When BaCuF4 (space group No. 140) (temperature: 300) is calculated with Boltzmann equation in PET-OMat, on a structure that the potential relaxed and DFT didn't, the phonon ⟨Γ/ω⟩ at 300 K (MLIP, BTE) is 6.49 %, the off-diagonal share of the lattice thermal conductivity at 300 K in an MLIP-based BTE calculation is 16.05 %, the relative weight of the four-phonon channel in the scattering of phonons that carry heat, from MLIP-based Boltzmann transport at 300 K is 21.3 % and the phonon mean-free-path at a normalised accumulated thermal conductivity of 0.5 at 300 K (Peierls–Boltzmann equation, ML interatomic potential) is 16.2 nm. We ran Boltzmann equation in PET-OMat, on a structure that the potential relaxed and DFT didn't on NiPtO3 (space group R-3) (temperature: 300) and found that its phonon ⟨Γ/ω⟩ at 300 K (MLIP, BTE) is 0.89 %, its off-diagonal share of the lattice thermal conductivity at 300 K in an MLIP-based BTE calculation is 0.88 %, its relative weight of the four-phonon channel in the scattering of phonons that carry heat, from MLIP-based Boltzmann transport at 300 K is 5.7 % and its phonon mean-free-path at a normalised accumulated thermal conductivity of 0.5 at 300 K (Peierls–Boltzmann equation, ML interatomic potential) is 99.4 nm. When TlAgTe (space group No. 62) (temperature: 300) is calculated with Boltzmann equation in PET-MAD, on a structure that the potential relaxed and DFT didn't, the phonon ⟨Γ/ω⟩ at 300 K (MLIP, BTE) is 23.20 %. When TaVO4 (space group No. 109) (temperature: 300) is calculated with Boltzmann equation in PET-OMat, on a structure that the potential relaxed and DFT didn't, the phonon ⟨Γ/ω⟩ at 300 K (MLIP, BTE) is 1.92 %, the off-diagonal share of the lattice thermal conductivity at 300 K in an MLIP-based BTE calculation is 5.25 %, the relative weight of the four-phonon channel in the scattering of phonons that carry heat, from MLIP-based Boltzmann transport at 300 K is 5.2 % and the phonon mean-free-path at a normalised accumulated thermal conductivity of 0.5 at 300 K (Peierls–Boltzmann equation, ML interatomic potential) is 33.7 nm. When Cs2ZnO2 (space group No. 61) (temperature: 300) is calculated with Boltzmann equation in PET-MAD, on a structure that the potential relaxed and DFT didn't, the phonon ⟨Γ/ω⟩ at 300 K (MLIP, BTE) is 11.53 %. We ran Boltzmann equation in PET-OMat, on a structure that the potential relaxed and DFT didn't on CsNiO2 (space group No. 20) (temperature: 300) and found that its phonon ⟨Γ/ω⟩ at 300 K (MLIP, BTE) is 10.91 %. We ran Boltzmann equation in PET-OMat, on a structure that the potential relaxed and DFT didn't on pyrochlore ferric fluoride (temperature: 300) and found that its phonon ⟨Γ/ω⟩ at 300 K (MLIP, BTE) is 2.83 %, its off-diagonal share of the lattice thermal conductivity at 300 K in an MLIP-based BTE calculation is 12.42 %, its relative weight of the four-phonon channel in the scattering of phonons that carry heat, from MLIP-based Boltzmann transport at 300 K is 10.8 % and its phonon mean-free-path at a normalised accumulated thermal conductivity of 0.5 at 300 K (Peierls–Boltzmann equation, ML interatomic potential) is 29.7 nm. When Cs5KTi2O7 (space group No. 7) (temperature: 300) is calculated with Boltzmann equation in PET-MAD, on a structure that the potential relaxed and DFT didn't, the phonon ⟨Γ/ω⟩ at 300 K (MLIP, BTE) is 14.63 %. When CsAg4InSnAs4Se12 (space group No. 82) (temperature: 300) is calculated with Boltzmann equation in PET-MAD, on a structure that the potential relaxed and DFT didn't, the phonon ⟨Γ/ω⟩ at 300 K (MLIP, BTE) is 9.60 %. When TlCuO (space group No. 119) (temperature: 300) is calculated with Boltzmann equation in PET-MAD, on a structure that the potential relaxed and DFT didn't, the phonon ⟨Γ/ω⟩ at 300 K (MLIP, BTE) is 11.63 %. When NaInSb4 (space group No. 5) (temperature: 300) is calculated with Boltzmann equation in PET-MAD, on a structure that the potential relaxed and DFT didn't, the phonon ⟨Γ/ω⟩ at 300 K (MLIP, BTE) is 23.30 %. We ran Boltzmann equation in PET-OMat, on a structure that the potential relaxed and DFT didn't on LiNdTe2 (space group No. 166) (temperature: 300) and found that its phonon ⟨Γ/ω⟩ at 300 K (MLIP, BTE) is 29.14 %. When Cs4BaScB2AsO10 (space group No. 4) (temperature: 300) is calculated with Boltzmann equation in PET-MAD, on a structure that the potential relaxed and DFT didn't, the phonon ⟨Γ/ω⟩ at 300 K (MLIP, BTE) is 10.31 %. When YCuOSe (space group P4/nmm) (temperature: 300) is calculated with Boltzmann equation in PET-MAD, on a structure that the potential relaxed and DFT didn't, the phonon ⟨Γ/ω⟩ at 300 K (MLIP, BTE) is 11.43 %. We ran Boltzmann equation in PET-MAD, on a structure that the potential relaxed and DFT didn't on Cu6InB6Se6 (space group P-1) (temperature: 300) and found that its phonon ⟨Γ/ω⟩ at 300 K (MLIP, BTE) is 10.70 %. We ran Boltzmann equation in PET-OMat, on a structure that the potential relaxed and DFT didn't on Cs4MnO4 (space group No. 5) (temperature: 300) and found that its phonon ⟨Γ/ω⟩ at 300 K (MLIP, BTE) is 17.90 %.